Calculations on Sb2Ga2O4SeS (space group I4mm, #107) with DFT-PBEsol yield a density of 5.848 g/cm³, a mean nearest-neighbour (NN) spacing of 2.111 Å, a lattice parameter a of 5.287 Å, a c of 11.34 Å, a mean shortest distance from S to any other atom of 2.233 Å and a mean shortest distance from Se to any other atom of 2.320 Å.

With PET-OMat-S+D3(BJ) (machine-learned potential), we obtain for a neutral vacant lanthanum site (VLa) in SrLa2P2N6 (space group P-1, #2) (33-atom supercell, referenced to the pure elements) a formation energy of 6.74 eV.

Calculations on Rb9BaCu2Sb4 (space group P1, #1) (intermediate pair) with hybrid DFT (HSE06) (remark: doubtful: it includes the strain energy of another functional's geometry) yield an E(pair) − E(isolated defects) of -0.901 eV.

Calculations on a (010) slab of FeNi5 (space group Cmmm, #65) (5.2 Å slab) with DFT (LDA) (remark: doubtful: it includes the strain energy of another functional's geometry) yield a surface energy per unit area of 3.22 J m-2.

Calculations on Ga2Sc3InN6 (space group P1) with PET-OMat-S (machine-learned potential) yield a formation energy from the elements of -0.95 eV atom⁻¹.

Calculations on silicon substituting for platinum (SiPt) (4-fold site) in Pd3Pt2NiGe3 (space group Pm, #6) (1 of 8 replaced) with DFT-PBEsol yield a substitution energy of 2.01 eV.

With DFT (r2SCAN), we obtain for Cu3AsTe4 (space group I-42m, #121) a lattice parameter a of 5.983 Å and a c of 11.85 Å.

Calculations on Ag2AuVTe4 (space group P-42m, #111) with PET-OMat-S (machine-learned potential) yield a volume per atom of 33.5 Å^3/atom.

Calculations on V-phase Sc2AlSi2 with r2SCAN+rVV10 yield a near-Fermi-level density of states (DOS, window half-width ≈ 0.2 eV) of 0.301 states/eV per atom.

With hybrid DFT (HSE06), we obtain for a (110) slab of Ag3Cu7 (space group P4/mmm, #123) (8.0 Å slab) (remark: doubtful: it includes the strain energy of another functional's geometry) a surface energy per unit area of 1.10 J m-2.

With DFT (r2SCAN), we obtain for a neutral W-on-Mo antisite in TaW3MoN5 (space group P3m1) (40-atom cell) a mean radial displacement of the defect's first coordination shell (positive outward) of -0.017 Å.

With SevenNet-0 (machine-learned potential), we obtain for a (100) slab of BaPtNiAl5 (space group Imm2, #44) (6.2 Å slab) a surface energy per unit area of 0.88 J m-2.

With DFT-PBEsol, we obtain for a (110) slab of Fe2Pt4Ni3 (space group C2/m, #12) (10.2 Å slab) a near-Fermi-level density of states (DOS, window half-width ≈ 0.2 eV) of 1.103 states/eV per atom, a spin polarization ratio near the Fermi energy of -42.58 % and a maximum local spin moment of 3.172 Bohr magnetons.

With rVV10, we obtain for Zr2Pt3Se10 (space group C2/m, #12) a bulk modulus B of 38 GPa.

Calculations on Pt substituting for In in In2Si2O7 (space group C2/m) (1 in 6) with hybrid DFT (HSE06) yield a calculated largest energy gap near the Fermi level of 2.776 eV, a calculated E_gap (HOMO-LUMO) of 2.776 eV, a net spin magnetic moment per cell of 1 Bohr magnetons and a maximum local spin moment of 0.617 Bohr magnetons.

Calculations on a two-dimensional crystal of AgSeO3 with TM yield a WF of 5.73 eV.

Calculations on Cs2TcBr4I2 (space group I4/mmm, #139) with DFT-PBEsol yield a formation energy from the elements of -1.08 eV atom⁻¹.

With DFT-PBEsol, we obtain for YLu3W4N12 (space group C2, #5) a formation energy from the elements of -1.05 eV atom⁻¹.

With DFT (r2SCAN), we obtain for TaTi2O6 (space group P-31m, #162) a calculated band gap Eg of 0.00 eV.

With DFT (r2SCAN), we obtain for tin substituting for phosphorus (SnP) (site 1 of 3) in SrP2 (space group P2_1/c, #14) (1 of 24 replaced) a lattice parameter a of 6.203 Å, a cell length b of 11.99 Å, a c of 7.546 Å, a mean distance between the dopant and its 2 nearest neighbours of 2.525 Å and a relative change in mean atomic volume of 1.977 %.

With DFT (LDA), we obtain for a (101) slab of Ca2Mg3La (space group P4/mmm, #123) (11.1 Å slab) a near-Fermi-level density of states (DOS, window half-width ≈ 0.2 eV) of 1.102 states/eV per atom.

With vdW-DF2, we obtain for the (001) surface of Pd4Te (space group P-421c) (5.7 Å film) a WF of 5.12 eV.

With r2SCAN+D3(BJ)-ATM, we obtain for a neutral H vacancy (site 2 of 2) in K4H2ClBr (space group P2/m) (32-atom cell) a net spin magnetic moment per cell of 1 Bohr magnetons and a maximum local spin moment of 0.024 Bohr magnetons.

With PET-OMat-S (machine-learned potential), we obtain for a (010) slab of Y2PdGa2 (space group C2/m, #12) (6.4 Å slab) a surface energy per unit area of 1.18 J m-2.